MgZn7Se8 (F-43m, No. 216), Cr(i) defect, alloy with ordered site occupancies by DFT-r2SCAN => QTAIM charge of the Cr atom with the defect in the +2 charge state 1.10 e, QTAIM charge of the Cr atom with the defect in the +1 charge state 0.78 e